According to hybrid DFT (HSE06), a PtSSn(100) slab (space group Pca2_1) (12.2 Å thin film) has a computed electronic band gap of 0.5 eV.

According to hybrid DFT (HSE06), a slab cut parallel to the (010) plane of Ga2HgSe2 (~9 Å thick ({11-20} of the parent hexagonal lattice), outermost Se replaced by S) has a computed electronic band gap of 1.4 eV.

At the hybrid DFT (HSE06) level, an ordered W0.5Mo0.5Pt2(110) slab (space group P4/mmm) (7.8 Å thin film) shows a computed electronic band gap of 0.0 eV.

According to hybrid DFT (HSE06), CdGdPd (space group P-62m) has a computed electronic band gap of 0.0 eV.